We ran MACE-MPA-0 (machine-learned potential) on Nb3NiO8 (No. 8) and found that its lowest optical phonon frequency at Γ (imaginary shown as negative) is 24.90 cm⁻¹.